- CoSc3C4 in Immm, no. 71, spin-orbit: if heavy: linear response in r2SCAN EPC constant λ (r2SCAN, SOC-corrected where applicable) 0.39
- B2 MgLa, spin-orbit: if heavy: linear response in r2SCAN EPC constant λ (r2SCAN, SOC-corrected where applicable) 0.62
- Ga2Ni in Fm-3m, no. 225, spin-orbit: if heavy: linear response in r2SCAN EPC constant λ (r2SCAN, SOC-corrected where applicable) 0.42
- Tc15VZr4MgSc3 in P3m1, no. 156, spin-orbit: if heavy: linear response in r2SCAN EPC constant λ (r2SCAN, SOC-corrected where applicable) 0.94
- TcMo4SiB2 in I4/mcm, no. 140, spin-orbit: if heavy: linear response in r2SCAN EPC constant λ (r2SCAN, SOC-corrected where applicable) 1.08
- Zr6Y2N7 in Fm-3m, no. 225, spin-orbit: if heavy: linear response in r2SCAN EPC constant λ (r2SCAN, SOC-corrected where applicable) 0.55
- V3TiO in P4/mmm, no. 123, spin-orbit: if heavy: linear response in r2SCAN EPC constant λ (r2SCAN, SOC-corrected where applicable) 0.48
- Tc2VSi in P4/mmm, no. 123, spin-orbit: if heavy: linear response in r2SCAN EPC constant λ (r2SCAN, SOC-corrected where applicable) 0.49
- ZnNb2Zr2 in I4/mmm, no. 139, spin-orbit: if heavy: linear response in r2SCAN EPC constant λ (r2SCAN, SOC-corrected where applicable) 0.97
- AgCs2 in P21/m, no. 11, spin-orbit: if heavy: linear response in r2SCAN EPC constant λ (r2SCAN, SOC-corrected where applicable) 0.12
- Ti2VC3 in P63/mmc, spin-orbit: if heavy: linear response in r2SCAN EPC constant λ (r2SCAN, SOC-corrected where applicable) 1.22
- Mo2ZrScC4 in P-3m1, no. 164, spin-orbit: if heavy: linear response in r2SCAN EPC constant λ (r2SCAN, SOC-corrected where applicable) 0.83